At the GGA-PBEsol level, SrLaAg2Sb2 (space group P-3m1) shows a min. optical phonon freq. at Γ (imag. as negative) of 54.55 1/cm. According to SevenNet-0 (machine-learned potential), Ba3Ca3BiSb2H3 (space group R32) has a formation energy from the elements of -0.84 eV per atom. At the OFR2 level, Ga2AlPAs2 (space group P3m1) (+0.75% biaxial strain in the (0001) plane) shows a volume per atom of 21.9 Å3/atom. At the DFT-LDA level, AlGaN2 (space group Pmc21) shows a calculated minimum direct band gap of 3.048 eV. According to r²SCAN, TiV2Ga3 (space group Cmmm) (-1.2% uniaxial deformation along [010]) has a DOS within ~0.2 eV of EF of 0.484 states/eV per atom, an E_strain of 0.732 meV per atom and a uniaxial stress (tension positive) of -1.319 GPa. According to MACE-MPA-0 (machine-learned potential), SrMg2Ti2O7 (space group Imm2) has a formation energy from the elements of -3.11 eV per atom. At the GGA-PBEsol level, Sr2K2AsPO8 (space group Amm2) shows an incompressibility of 66 GPa. According to GGA-PBEsol, K2BiO3F (space group I4mm) has a DOS within ~0.2 eV of EF of 0.088 states/eV per atom, a VRH shear modulus G of 27.84 GPa, an E_VRH of 71.84 GPa, an elastic tensor component C11 of 123.8 GPa, an elastic tensor component C12 of 36.66 GPa and an elastic tensor component C13 of 30.23 GPa.